Calculated properties

r²SCAN run on NbS2H (space group R3m), two-dimensional (2D) nanosheet, 3 layers (remark: doubtful) finished: E_vac − E_VBM = 6.4 eV